First-principles data

HSE03 run on intermetallic Mn2Bi3, thin (0001)-oriented layer, roughly 9 angstroms thick finished: near-Fermi-level density of states (DOS, window half-width ≈ 0.2 eV) = 0.495 states/eV per atom, degree of spin polarisation around EF = 0.54 %, maximum local spin moment = 4.422 μB